First-principles data

1. Cl-terminated m-HfO2(-111) (9.2 Cl nm⁻²), ligand transfer Cl* + CH3COOH → CH3COO* + HCl, which hands CH3COO to a top Hf atom (originally bonded to 4 O and 3 Cl), surface unit cell of 1.31 nm²: ωB97M-V//r2SCAN+rVV10 (remark: not checked against measurements; includes the strain of a crowded layer) energy of adsorption before the reaction step (negative if bound) -0.68 eV, overall reaction energy for the lowest-energy surface structure found, separated reactants to separated products -0.80 eV